With rev-vdW-DF2//r2SCAN+rVV10, we obtain for the reaction GeH4(g) → GeH3* + H* (dissociative adsorption; GeH3 goes to the C atom and H to the Si atom) at an atom of a step's edge and a top atom bonded to it (bare Si and bare C) on stepped 4H-SiC(000-1) surface with bilayer steps, H-terminated except at the reaction site (surface supercell of 2.62 nm²) (remark: not checked against measurements) an adsorption energy of the reactant before it reacts (negative values mean binding) of -0.34 eV and a product energy referenced to the separated reactants of -2.74 eV.
With PBEsol on r2SCAN+rVV10 geometries, we obtain for perovskite SrZrO3 ((110) film at +2% biaxial strain, space group Pnma, pseudocubic axes a ≤ b) (remark: not checked against measurements) an average Born effective charge of Sr along the a axis of 2.50 e, a bb component of the Born effective charge tensor averaged over Sr sites of 2.50 e, a site-averaged BEC of Sr along c of 2.47 e, an average Born effective charge of Zr along the a axis of 5.98 e, a bb component of the Born effective charge tensor averaged over Zr sites of 5.98 e and a site-averaged BEC of Zr along c of 5.88 e.
Calculations on the reaction Ti(NH2)CpCl2* → Ti(HCl)Cp(NH)Cl* on N/Ti-terminated TiN(100) with harmonic transition-state theory on rev-vdW-DF2 (remark: this method missed its lab check on barriers; no saddle, and the path may rise further) yield a lg(k_fwd/s⁻¹) at 200 °C of -27.7, a lg(k_fwd/s⁻¹) at 300 °C of -20.0 and a lg(k_fwd/s⁻¹) at 400 °C of -14.5.
Calculations on 2H-WS2 (P63/mmc) substitutionally doped with phosphorus to 7.7×10²⁰ cm⁻³ (2.08% of the sulfur sites) (layered bulk, periodic dopants (q = 0), undoped r2SCAN+rVV10 cell, w/o SOC) with TASK on r2SCAN+rVV10 geometries (remark: not checked against measurements) yield a number of mobile holes per impurity atom of 1.
Calculations on Cl impurity in the Σ5 (001) twist GB of bcc Mo (one solute per 0.99 nm² of boundary area) with DFT-r2SCAN (remark: this method missed its lab check) yield a lowest segregation energy, referenced to a substitutional site in bulk Mo (negative values favour segregation) of -2.18 eV.
With HSE06//r2SCAN+rVV10, we obtain for a single Cl adatom on monolayer MoS2 (remark: the same calculation in r2SCAN+rVV10 missed its lab check on barriers) a lowest-barrier direction's hop activation energy of 0.328 eV.
Calculations on a peroxo species hosting self-trapped holes (charge state +2) in reduced-density a-InGaZnO4 (5.53 g/cm³) (on atoms within a few Å of an O site at the top of the valence band, originally bonded to Ga at 1.82 Å, Zn at 2.03 Å, In at 2.05 Å, Fermi level at the conduction band minimum, against the perfect film) with DFT-r2SCAN (remark: a learned potential made the glass; not checked against measurements, and a related check on crystals missed; one site in one model) yield an energy of formation for charge state +2 of 2.63 eV.
With RPBE//r2SCAN+rVV10, we obtain for the reaction Hhfac → hfac* + H* (by O-H scission; Hhfac = hexafluoroacetylacetone (enol)) on bare Ru(0001) slab (supercell area of 1.01 nm²) (remark: r2SCAN+rVV10 missed its lab check on barriers) an activation barrier from the adsorbed state of 0.80 eV and an apparent barrier (transition state vs. separated reactants) of 0.80 eV.
Calculations on the gas-phase dissociative electron attachment e⁻ + AlMe2(CH2SiMe3) → AlMe2⁻ + CH2SiMe3 with B2GP-PLYP-D3(BJ)//ωB97X-D3(BJ) (remark: not checked against measurements) yield a thermochemical threshold at 0 K of 2.75 eV.
With harmonic transition-state theory on r2SCAN+rVV10//rev-vdW-DF2, we obtain for the MoSi2(110) surface step SiI3OH(a) → SiI2OH(a) + I(a) (tetragonal phase, Mo/Si-terminated) (remark: the same calculation in rev-vdW-DF2 missed its lab check on barriers; the barrier may be too low, as DFT didn't follow the whole path) a lg(k_fwd/s⁻¹) at 200 °C of 11.1, a lg(k_fwd/s⁻¹) at 300 °C of 11.3, a lg(k_fwd/s⁻¹) at 400 °C of 11.5, a log10 of the reverse reaction rate per site in s⁻¹ at unit coverages and 300 °C of 3.7 and a base-10 logarithm of the reactive sticking coefficient at 300 °C of 0.0.
Calculations on tetragonal (P4mm) KNbO3(001) sandwiched between short-circuited Au(001) electrodes (17 cation planes thick, ending in NbO2, fcc Au strained to fit the film, abrupt single-domain model) with TASK on r2SCAN+rVV10 geometries (remark: the same calculation in r2SCAN+rVV10 missed its lab check; sensitive to the k-mesh; carriers spilled into the film in r2SCAN+rVV10, so barriers and fields reflect a pinned band edge, not the interface; includes any change in the interface's bonding) yield a Φn(P away from electrode) − Φn(P toward electrode) of 0.05 eV.
With PBE0-D3(BJ), we obtain for gaseous CoEt(CO)4 an electric dipole moment of 0.37 D, a HOMO energy level of -7.38 eV, a calculated frontier orbital energy gap of 6.49 eV, an E_ZPE of 262.4 kJ mol⁻¹, a standard entropy S° at 298 K of 465 J/(mol K) and a harmonic vibrational frequency of the most intense IR band of 2121 1/cm.
With ωB97M-V//r2SCAN+rVV10, we obtain for HfCl4 on bare beta-Ga2O3(010) (coverage 0.73 per nm², reacted: split into HfCl3 (on Ga and O) and Cl (on Ga), 1 Hf-Cl bond opened) (remark: not checked against measurements; the surface is metastable, as it has a lower form; other products may be lower) an energy of reactive adsorption from the gas phase, negative for exothermic adsorption of -4.57 eV.
With DD-r2SCAN, we obtain for a tungsten atom occupying a hafnium lattice site (WHf) in HfZrO4 (HZO) (space group Pc, No. 7) (M_tot = 2 μ_B at q = 0, M_tot = 3 μ_B at q = -1) an ε(0/-) − Ev of 5.07 eV and an Ec − ε(0/-) of 1.26 eV.
With DFT-r2SCAN, we obtain for P-for-Si substitution at the CSL interface of tetragonal WSi2(110) and TiN(111) (Ti-terminated) (1 solute per 0.71 nm², 4:9 surface unit cell match, twist angle 0.2°, TiN strain 1.2% and 0.4%) (remark: this method missed its lab check; an idealized interface, with no sites tried inside the TiN; the conductor would break within itself first) a change in Griffith work of interfacial separation per solute atom (Rice-Wang, negative if embrittling), solute on the WSi2 fracture surface of 0.12 eV and a solute effect on work of separation, ΔW_sep per unit area, solute on the WSi2 cleavage surface of 0.03 J/m^2.
With PBE0-D3(BJ)/SMD//B3LYP-D4 with 12 explicit outer waters, we obtain for [Ru(NH3)3(H2O)3]^2+ + NH3 <=> [Ru(NH3)4(H2O)2]^2+ + H2O (aqueous) (remark: the same calculation in ωB97M-V/SMD missed its lab check; the method's mean absolute error on like measurements is 2.2 log units) a log K for binding at 25 °C of 5.0.